Computed values

compound; space group; case; theory; remark; isotropic hyperfine constant a(²⁹Si) [MHz]; ²⁹Si dipolar hyperfine coupling T (A∥ = a_iso + 2T) [MHz]
diamond cubic Si; Fd-3m; In on Si's site next to interstitial Fe, charge 0, spin 3/2, about C2v symmetry, nucleus: Si with 4 Si at 2.34 to 2.41 Å and 1 Fe at 2.78 Å, 2.78 Å from the atom with the most spin, mean of 4 alike; DD-PBE0 on HSE06 geometries; the isotropic part lacks core polarization; -5.31; 0.56
4H-SiC; -; phosphorus–vacancy complex (P_Si–V_Si), 4H polytype, charge 0, spin 3/2, on the hexagonal site of Si and the quasi-cubic site of Si, about Cs symmetry, nucleus: Si with 4 C at 1.83 to 1.92 Å, 4.92 Å from the atom with the most spin, mean of 2 alike; PBEsol on HSE06 geometries; the isotropic part lacks core polarization; 6.75; 0.05